Calculated properties

Task: estimate the PET-OMat-S (machine-learned potential) result for TaHfSi [P4/nmm, no. 129].
Answer: arithmetic mean of the Voigt and Reuss shear moduli 61.77 GPa, Young's modulus (Voigt–Reuss–Hill average) 164.0 GPa, elastic stiffness constant C<sub>11</sub> 197.8 GPa, elastic stiffness constant C<sub>12</sub> 176.9 GPa, elastic stiffness constant C<sub>13</sub> 90.52 GPa and elastic stiffness constant C<sub>33</sub> 317.2 GPa